With transition-state theory on ωB97M-V//r²SCAN+rVV10, we obtain for H2O adsorbed on a full inhibitor layer of trimethoxy(propyl)silane (bound by Si(nPr)(OMe)3 + H* → SiC5H13O2* + CH4O; 2.5 per nm²) on a-HfO₂ slab with 6.7 surface OH per nm² (lateral cell area 1.19 nm², under 10 Pa of gas) (remark: r2SCAN+rVV10 missed its lab check on layers' densities and losses; one patch of a glass that a learned potential made) a log10 of the equilibrium fractional coverage by the intact molecule, ignoring reactions (250 °C) of -5.5.

Calculations on zirconium monosilicide (ZrSi) in Cmcm (0.2 at.% Si-rich) with PBEsol + dilute-defect thermodynamics (remark: the same calculation in r2SCAN missed its lab check on diffusion in compounds) yield an effective activation energy at 300 °C of diffusion by the Si vacancy, formation plus migration (along c) of 4.64 eV, an effective activation energy at 300 °C of diffusion by the Zr antisite-vacancy pair, formation plus migration (along c) of 12.83 eV, an effective activation energy at 300 °C of diffusion by the divacancy, formation plus migration (along c) of 6.18 eV and an effective activation energy at 300 °C of diffusion by the Si interstitial, formation plus migration (along c) of 4.95 eV.

With optB88-vdW//rev-vdW-DF2, we obtain for the reaction HI* → H* + I* on Co/Si-terminated CoSi(100) (remark: not checked against measurements) a reaction energy (each species adsorbed separately) of -1.04 eV.

With LAK, we obtain for monoclinic CoGe in C2/m (r2SCAN structure, axes b < c < a) a product ρλ of resistivity and mean free path (constant mean free path, from the conductivity's mean over directions) of 12.1 ×10⁻¹⁶ Ω m².

Calculations on an O atom (bonded to 1 In, 1 Ga and 2 Zn; 3.85 Å from the defect) at interstitial H (charge -1; as H on metal; nearest metals Ga at 1.8 Å, Zn at 1.8 Å, Zn at 2.0 Å, Ga at 2.7 Å and In at 3.5 Å) in amorphous InGaZnO4 (cooled at 270 K/ps) with HSE06 on r²SCAN geometries (remark: such values missed their lab check; a learned potential made the glass; usually not the lowest form at this charge) yield a quadrupole coupling C_Q of ¹⁷O of -1.87 MHz.

With r²SCAN, we obtain for an O atom (bonded to 4 In; 3.59 Å from the defect) at interstitial H (charge +1; as a hydroxyl; nearest metals In at 2.9 Å, In at 2.9 Å, In at 2.9 Å, In at 3.1 Å and In at 3.1 Å) in non-crystalline In₂O₃ (remark: such values missed their lab check; a learned potential made the glass) a quadrupole coupling C_Q of ¹⁷O of 2.01 MHz and a field-gradient asymmetry η of 0.36.

With r²SCAN on r²SCAN+rVV10 geometries, we obtain for a surface O atom (bonded to 3 Zr, and to Si of the adsorbate; 0.7 Å below the adsorbate-free surface's top heavy atom) beside reacted SiH2Cl2 (split into SiH2 (on O) and 2 × Cl (on Zr)) on hydroxylated m-ZrO₂(-111) at a bridging OH coverage of 4.5 nm⁻² (adsorbed at a surface density of 0.75 × 10¹⁴ per cm²) (remark: other products may be lower) a Bader charge of O (ground state) of -1.52 e and a Bader charge of O (with the core hole, counting its charge) of -0.91 e.

Calculations on the reaction Si-O + NH3 → Si-NH2 + H-O of one molecule with one Si-O bond in glassy SiO₂ (representative scissile bond of 1.63 Å, attacked Si center 4-fold coordinated by O, departing O 2-fold by Si with a bond angle of 126°) with PBE0-D3(BJ) on r²SCAN+rVV10 geometries (remark: barely checked against measurements; a learned potential made the glass; other bonds change too; probably about 0.2 eV too low, to judge by coupled cluster on molecules; includes the molecule's move from another atom, where it may react more easily) yield an activation barrier (from the molecule's lowest state beside the bond) of 2.09 eV.

With r²SCAN + Boltzmann transport with a constant mean free path, we obtain for Sc5Pd4Si6 in Immm (r2SCAN structure, axes a < b < c) (remark: this method missed its lab check; the bands' parts of the mean Hall coefficient nearly cancel, so unequal scattering could change even its sign; so anisotropic that a polycrystal's value can lie far from the mean) an apparent carrier density from the size of the mean Hall coefficient at 295 K of 2.02 ×10²² cm⁻³ and a Hall mobility at 295 K per nm of mean free path of 0.857 cm²/(V s).

With r²SCAN+rVV10//rev-vdW-DF2, we obtain for solid Sn(NO3)4 (molecular crystal, space group P21/c, 4 formula units per primitive cell) (remark: the same calculation in rev-vdW-DF2 missed its lab check on differences between like compounds) a static sublimation energy (no vibrations) of 100.1 kJ/mol and a sublimation enthalpy at 298 K of 94.8 kJ/mol.

Calculations on O on Se's site next to a vacancy of W in 2H-WSe2 in P63/mmc (2H polytype, at the measured lattice, charge 0, Cs symmetry) with r²SCAN (remark: the ground state's spin is unsure) yield a mean distance from O to 2 W neighbours (for the defect's O) of 1.953 Å and a net spin moment of 2 μB.

Calculations on the reaction PH3 → PH2* + H* (opening one of the surface's Si-Si bonds) on H-passivated Si(100)-2×1 with each dimer atom bonded to one H (1.18 nm² of surface per supercell) with ωB97M-V//r²SCAN+rVV10 with a CCSD(T) cluster correction (remark: not checked against measurements) yield a reaction energy (from the separated reactants to the adsorbed products) of -0.35 eV.

Calculations on the pre-reaction complex of the gas-phase insertion ZnCl₂ + SiCl₂ → Zn(SiCl₃)Cl (singlet state) with ωB97M-V//ωB97X-D3(BJ) (remark: not checked against measurements) yield an enthalpy at 298 K relative to the separated reactants of -77.1 kJ/mol.

With rev-vdW-DF2, we obtain for breakdown of Co(CO)(NO) already adsorbed on cobalt (0001) into Co(NO)* and CO* (remark: this method puts whole depositions too far uphill; a ligand is bound by another atom than usual) a reaction energy (each species adsorbed separately) of 0.23 eV.

Calculations on a C atom (bonded to H, 2 C and Ru; one of 5 alike) of intact adsorbed (benzene)(1,3-cyclohexadiene)ruthenium on bare Ru(0001) slab (adsorbed at a surface density of 0.99 × 10¹⁴ per cm²) with RPBE ΔSCF on r²SCAN+rVV10 geometries (remark: its lab check passed, but had no case like this; partly dissociated, with a bond stretched by over 18%; at best metastable, as a reacted form is lower) yield a core-level C 1s binding energy (from the Fermi level, calibrated to one measured line) of 284.16 eV.

With r²SCAN+rVV10//rev-vdW-DF2, we obtain for RhCl₂ on Si-terminated RhSi(011) (MnP prototype, axes b < a < c) (remark: the same calculation in rev-vdW-DF2 missed its lab check; some starts fell apart, so it may be short-lived) a formation energy (against Rh(s), HCl(g) and H2(g)) of -1.78 eV.

Calculations on gaseous Mo(MeCp)⁻ (septet, anion of: (methylcyclopentadienyl)molybdenum) with ωB97M-V//ωB97X-D3(BJ) yield an electronic energy of the triplet relative to the septet of 0.63 eV.

With r²SCAN, we obtain for an O atom (neighbours Ga at 1.83 Å (which has 4 O), Ga at 1.87 Å (4 O), Zn at 1.95 Å (3 O); 3.08 Å from the defect) at interstitial H (charge -1; as H on metal; nearest metals Zn at 1.7 Å, Zn at 1.7 Å, Ga at 2.8 Å, Ga at 3.0 Å and Ga at 3.4 Å) in amorphous In-Ga-Zn-O (In:Ga:Zn = 1:3:2) (remark: such values missed their lab check; a learned potential made the glass; usually not the lowest form at this charge; the sign means little, as η is near 1) a quadrupole coupling C_Q of ¹⁷O of 5.49 MHz and a field-gradient asymmetry η of 0.92.

Calculations on La,Y-codoped t-HfO₂ (P42/nmc) with 6.25% La and 6.25% Y on the cation sublattice and 3.12% of O sites vacant for charge compensation (zero pressure, one Hf₂₈La₂Y₂O₆₂ SQS) with r²SCAN+rVV10 (remark: the tetragonal cell is distorted, and is tetragonal only on average) yield a mean Bader charge of La of 2.15 e, a mean Bader charge of Hf of 2.73 e, a mean Bader charge of Y of 2.26 e and a mean Bader charge of O of -1.38 e.

Calculations on a Zn atom (bonded to 3 O and 1 H; to 4 O without the defect; 1.77 Å from the defect) at an O vacancy holding one H (charge -1; as H on metal; the missing O was bonded to 1 In, 1 Ga and 2 Zn; nearest metals Ga at 1.9 Å, Zn at 2.0 Å, Zn at 2.3 Å, In at 2.9 Å and Zn at 3.5 Å) in amorphous In-Ga-Zn-O (In:Ga:Zn = 1:3:6) with r²SCAN (remark: not checked against measurements; a learned potential made the glass; it may ionize in a larger cell; metals trap two of the electrons, and in HSE06 such forms are almost never as stable as charge +1; without the cell's charged background, about 0.2 eV higher per unit of positive charge; with the core hole its sign may differ) yield an initial-state Zn 1s binding-energy shift (relative to its element's mean in the defect-free film) of 1.05 eV and an initial-state Zn 1s binding-energy shift (relative to the same atom without the defect) of 0.82 eV.

With optB88-vdW//rev-vdW-DF2, we obtain for *CH₃C(CH)NC + *O → *CH₃C(C)NC + *OH on Ni(111) (remark: the same calculation in rev-vdW-DF2 missed its lab check) an activation barrier from the separately adsorbed reactants of 1.23 eV.

With RPBE//rev-vdW-DF2, we obtain for the cleavage of Al(CH₃)₃* into Al(CH₃)₂* and CH₃* on the aluminum-terminated (001) face of theta-CuAl₂ already bearing 4.1 adsorbed CH₃ per square nanometer (slab area 1.46 × 10⁻¹⁴ cm² per cell) (remark: the saddle has no imaginary mode on a rigid slab; the surface itself rearranges) an energy of the transition state relative to the gas-phase reactant of 0.56 eV and an energy of the transition state less that on the clean surface, both relative to the gas of 0.47 eV.

With r²SCAN ΔSCF on r²SCAN+rVV10 geometries, we obtain for a Cl atom (in Cl3Si; bonded to Si, and to Al of the surface) of reacted SiCl4 (split into Cl3Si (on Al and N) and Cl (on Al)) on bare AlN (10-10) substrate (adsorbed at a surface density of 1.08 × 10¹⁴ per cm²) (remark: its lab check passed, but had no case like this; other products may be lower) a core-level Cl 2p3/2 binding energy (from the vacuum level of the adsorbate-free surface, calibrated to one measured line) of 205.49 eV.

With LAK on r²SCAN geometries, we obtain for an O atom (neighbours Zn at 1.97 Å (which has 4 O), In at 2.13 Å (5 O), In at 2.20 Å (4 O), In at 2.25 Å (6 O); 3.09 Å from the defect) at an O vacancy holding one H (charge 0; as H on metal; the missing O was bonded to 2 In and 1 Zn; nearest metals Zn at 1.8 Å, In at 2.1 Å, In at 2.4 Å, Zn at 2.9 Å and Ga at 3.6 Å) in amorphous In-Ga-Zn-O (In:Ga:Zn = 2:1:2) (remark: not checked against measurements; a learned potential made the glass; this form is never the stable one in HSE06) an isotropic ¹⁷O hyperfine coupling of -82.0 MHz, a principal ¹⁷O hyperfine value (smallest in size) of -62.0 MHz, a principal ¹⁷O hyperfine value (middle in size) of -63.0 MHz and a principal ¹⁷O hyperfine value (largest in size) of -120 MHz.

With DFT-LDA, we obtain for Hf₀.₅Zr₀.₅O₂ in the antipolar Pbca structure with a cation-site Ge doping level of 6.25% (epitaxial constraint: polar phase (001), biaxial strain 0%, orientation of lowest energy for this phase, 1 SQS, Hf₁₅Zr₁₅Ge₂O₆₄) (remark: not checked against measurements) an energy relative to the polar Pca21 film of 6.8 meV per formula unit.

With HSE06 (partly with r²SCAN force constants) + T-matrix, we obtain for As incorporated on the O sublattice (As_O) in magnesium oxide (MgO) (q = +1, 2 unpaired spins) (remark: not checked against measurements; the defect's scattering is probably a little low; a weak resonance can come from the cell's size; leaves out scattering by the defect's spin or reorientation) a resonant phonon-scattering frequency of 3.7 THz.

With harmonic transition-state theory on r²SCAN+rVV10//rev-vdW-DF2, we obtain for the reaction AlHI* → AlI* + H* on Al-terminated Al3Ta(110) (remark: the same calculation in rev-vdW-DF2 missed its lab check on barriers) a log10 of the forward rate constant in s⁻¹ (200 °C) of 5.6, a log10 of the forward rate constant in s⁻¹ (300 °C) of 7.0 and a log10 of the forward rate constant in s⁻¹ (400 °C) of 8.0.

With r²SCAN, we obtain for the V_Al–F complex in nickel monoaluminide (NiAl) in Pm-3m (remark: not checked against measurements; the lone vacancy reconstructs, with one Ni atom moved from its own site to a site of Al) a log10 of the vacancies per host atom needed to trap half of the F (100 °C) of -27.1, a log10 of the vacancies per host atom needed to trap half of the F (400 °C) of -15.2 and a log10 of the vacancies per host atom needed to trap half of the F (800 °C) of -9.7.

Calculations on aqueous Ga-O scission with HCl as the etching species (Ga(OH)F(H₂O)-OGa(OH)₂(H₂O) cluster for Ga₂O₃) (3 extra explicit H2O, [preassociated etchant] = 1 M, via initial coordination of the entering group to the metal) with B3LYP-D4/C-PCM (remark: this method missed its lab check; the metal has fewer neighbors than in many solids, so may react far more easily than its film; the metal may hold too few waters; ωB97M-V's barriers on metals are below measured ones; forms with a further bridge, which can be much lower, were left out) yield a Gibbs energy rise at 25 °C (between the two points that set ωB97M-V's barrier) of 42.9 kJ/mol.

With RPBE//rev-vdW-DF2, we obtain for the reaction HCOO* → HCO* + O* on W(110) (remark: the saddle has no imaginary mode on a rigid slab; the saddle is mainly another motion than the bond's breaking) an activation barrier from the adsorbed reactant of 0.12 eV.

With r²SCAN with HSE06 band edges, we obtain for interstitial P in HfZrO4 in P-1 (an ordered alloy) (remark: a lower state may be missing; an unsure finite-size correction; the host's gap may be too narrow) a transition level above valence band (+5/+3) of 1.80 eV and a transition level below conduction band (+5/+3) of 3.58 eV.

With binary-encounter-Bethe (BEB) theory on Hartree-Fock orbitals with an ωB97M-V threshold, we obtain for gaseous IrOBr (name: bromooxoiridium) (remark: not checked against measurements; Hartree-Fock's electronic state may differ from DFT's) a total electron-impact ionization cross section at 70 eV of 9.74 Å², a total electron-impact ionization cross section at 100 eV of 9.60 Å², a total electron-impact ionization cross section at 200 eV of 7.81 Å², a total electron-impact ionization cross section at 500 eV of 4.70 Å² and a total electron-impact ionization cross section at 1000 eV of 2.87 Å².